We ran r2SCAN+rVV10 on the (001) surface plane of powellite (calcium molybdate) and found that its semi-local DFT electron affinity (EA) is 4.01 eV and its semilocal ionisation potential IP = E_vac − EV is 7.78 eV.
When Mg1 O5 Pb2 (Cmcm, no. 63) is calculated with G0W0 with spin-orbit coupling, the computed electronic band gap is 1.56 eV.
We ran DFT (r2SCAN) on the (150) surface of EuAuHg2 (Cmcm) and found that its surface energy per unit area is 0.56 J m-2.
When interstitial F in GaAl3O6 (R-3) is calculated with DFT (r2SCAN) (remark: with the framework broken), the F–host binding energy for a single guest atom is -2.82 eV.